Calculated properties

At the DFT (r2SCAN) level, SrAu4 (space group C2/m) shows a colour parameter L* of 79, a CIELAB a* (+ red, − green) of 1, a CIE 1976 b* coordinate of 4 and a C* (CIELAB color) of 4.
At the DFT (r2SCAN) level, LaScSe$_{2}$ (space group R$\bar{3}$m, #166) shows a number of 5d electrons per lanthanum atom in filled states of 2.2, a number of 4f electrons per lanthanum atom in filled states of 0.2, a La 4f-band center vs. E$_{F}$ (occupied states) of -2.26 eV, a number of 3d electrons per scandium atom in filled states of 1.9, a Sc 3d-band center vs. E$_{F}$ (occupied states) of -3.23 eV and a number of 4p electrons per selenium atom in filled states of 4.6.
At the DFT (r2SCAN) level, Sr$_{5}$Mg$_{4}$Ag (space group P4/mmm, #123) shows an enthalpy of formation of -0.07 eV per atom.
According to DFT (r2SCAN), YPt$_{4}$In (space group F$\bar{4}$3m, #216) has a number of 5p electrons per indium atom in filled states of 1.9 and an In 5p-band center vs. E$_{F}$ (occupied states) of -4.25 eV.
According to DFT (r2SCAN), Ca$_{4}$Mg$_{3}$Zn (space group P4/mmm, #123) has an interband contribution to ε$_{2}$ at 3 eV of 5.4 and an interband contribution to ε$_{2}$ at 5 eV of 2.3.
According to DFT (r2SCAN), filled skutterudite CaRu$_{4}$As$_{12}$ has an interband contribution to ε$_{2}$ at 0.5 eV of 38, an interband contribution to ε$_{2}$ at 0.75 eV of 22, an interband contribution to ε$_{2}$ at 1 eV of 11, an interband contribution to ε$_{2}$ at 1.25 eV of 9.7, an interband contribution to ε$_{2}$ at 1.5 eV of 7.0 and an interband contribution to ε$_{2}$ at 2 eV of 8.2.
At the DFT (r2SCAN) level, Pb$_{2}$LaF$_{11}$ (space group Ibam, #72) shows an electric field gradient V$_{zz}$ at Pb of 11.7 ×10²¹ V/m², a Pb quadrupolar asymmetry parameter η$_{Q}$ of 0.72, an electric field gradient V$_{zz}$ at La of 8.75 ×10²¹ V/m², a La quadrupolar asymmetry parameter η$_{Q}$ of 0.40, a La quadrupolar coupling magnitude of 43.6 MHz and a highest La NQR frequency of 9.19 MHz.
According to DFT (r2SCAN), Y3Ir2Cu2Si4 (space group Immm) has a density of electronic states at ε$_{F}$ of 0.48 per eV per atom.
According to DFT (r2SCAN), BaLaF5 (space group C2/c) has a shear modulus of 17.1 GPa, an E of 47.2 GPa, a ν of 0.38, a mass per unit volume of 5.33 g/cm3, a bulk modulus −V(∂P/∂V) of 63.7 GPa and a universal anisotropy index (5G_V/G$_{R}$ + K$_{V}$/K$_{R}$ − 6) of 11.
At the DFT (r2SCAN) level, CoAl$_{2}$S$_{4}$ (space group Fd$\bar{3}$m, #227) shows a maximum sphere-projected spin moment of 2.35 Bohr magnetons.
At the r2SCAN shifted to the HSE06 gap level, Rb$_{2}$CrPu$_{3}$O$_{12}$ (space group C2/m, #12) shows a static index of refraction (electronic only) of 2.36, an ε$_{inf}$ of 5.59, a refractive index at 589 nm of 2.95, a static electronic birefringence of 0.119, a birefringence at 589 nm of 0.459 and a direct-transition absorption onset at α = 1 × 10⁴ cm⁻¹ of 2.05 eV.
According to r2SCAN+rVV10, Ag$_{2}$AuSnSe$_{4}$ (space group I$\bar{4}$2m, #121) has a silver 4d density of states at the Fermi energy per eV per silver atom of 0.34, a gold 5d density of states at the Fermi energy per eV per gold atom of 0.62, a tin 5s density of states at the Fermi energy per eV per tin atom of 0.015, a tin 5p density of states at the Fermi energy per eV per tin atom of 0.052 and a selenium 4p density of states at the Fermi energy per eV per selenium atom of 0.79.
According to DFT (r2SCAN), ZrCoPdZn (space group F$\bar{4}$3m, #216) has a real part ε$_{1}$ of the complex permittivity for 633 nm light of 3.8 and an imaginary relative permittivity (2nk) at 633 nm of 19.
At the DFT (r2SCAN) level, Mg$_{7}$Zr (space group P$\bar{6}$m2, #187) shows an average QTAIM atomic volume of Mg of 14.3 Å3 and an average QTAIM atomic volume of Zr of 74.4 Å3.
According to r2SCAN+rVV10, GaSiTe$_{3}$ (space group C2/m, #12) has a number of 4s electrons per gallium atom in filled states of 1.2, a VBM-referenced center of mass of the occupied Ga 4s partial DOS of -6.37 eV, a number of 4p electrons per gallium atom in filled states of 1.9, a number of 3p electrons per silicon atom in filled states of 2.5, a number of 5s electrons per tellurium atom in filled states of 1.8 and a VBM-referenced center of mass of the occupied Te 5s partial DOS of -11.06 eV.
According to r2SCAN+rVV10, KSrAsCl$_{6}$ (space group P312, #149) has a number of 3p electrons per potassium atom in filled states of 6.0, a VBM-referenced center of mass of the occupied K 3p partial DOS of -11.76 eV, a number of 4s electrons per arsenic atom in filled states of 2.0, a VBM-referenced center of mass of the occupied As 4s partial DOS of -8.86 eV, a number of 4p electrons per arsenic atom in filled states of 2.2 and a number of 3p electrons per chlorine atom in filled states of 5.6.
At the DFT (r2SCAN) level, Ti2RuS4 (space group C2/m) shows an average interband ε₂ between 800 and 2500 nm of 28.
At the DFT (r2SCAN) level, YRh$_{2}$Ga (space group R$\bar{3}$m, #166) shows an intraband plasma frequency of 2.78 eV, a Fermi-surface rms average of v$_{F}$ of 3.32 ×10⁵ m/s, a λ × ρ$_{0}$ of 23.0 ×10⁻¹⁶ Ω m², a lowest plasma frequency ω$_{p}$ of 2.32 eV, a max. plasma freq. of 3.53 eV and a product of bulk resistivity and mean free path (ρ$_{0λ}$) along the optimal axis of 14.9 ×10⁻¹⁶ Ω m².
According to r2SCAN+rVV10, C$_{20}$H$_{18}$Fe$_{3}$N$_{4}$O$_{18}$ (space group P$\bar{1}$, #2) has a Fe–O nearest-neighbor distance of 1.99 Å.
According to DFT (r2SCAN), LuThPt$_{2}$ (space group Amm2, #38) has an interband contribution to ε$_{2}$ at 0.5 eV of 78, an interband contribution to ε$_{2}$ at 0.75 eV of 45, an interband contribution to ε$_{2}$ at 1 eV of 28, an interband contribution to ε$_{2}$ at 1.25 eV of 23, an interband contribution to ε$_{2}$ at 1.5 eV of 17 and an interband contribution to ε$_{2}$ at 2 eV of 10.
According to DFT (r2SCAN), La$_{3}$PdGe$_{3}$ (space group C2/m, #12) has an average QTAIM atomic volume of La of 24.3 Å3, an average QTAIM atomic volume of Pd of 23.9 Å3 and an average QTAIM atomic volume of Ge of 26.9 Å3.
At the DFT (r2SCAN) level, CaY$_{3}$Pt$_{2}$ (space group Pmc2$_{1}$, #26) shows a stiffness coefficient c$_{44}$ of 14.8 GPa, a stiffness coefficient c$_{55}$ of 25.5 GPa and a stiffness coefficient c$_{66}$ of 23.2 GPa.
According to DFT (r2SCAN), Y$_{3}$Ru$_{4}$Ga$_{4}$ (space group I$\bar{4}$3m, #217) has a number of 4d electrons per yttrium atom in filled states of 1.9, an Y 4d-band center vs. E$_{F}$ (occupied states) of -2.22 eV, a number of 4d electrons per ruthenium atom in filled states of 7.4, a Ru 4d-band center vs. E$_{F}$ (occupied states) of -2.25 eV, a number of 4s electrons per gallium atom in filled states of 1.1 and a Ga 4s-band center vs. E$_{F}$ (occupied states) of -6.84 eV.
According to DFT (r2SCAN), SnIrS (space group P21/c) has a calculated minimum vertical band gap in the presence of SOC of 0.78 eV.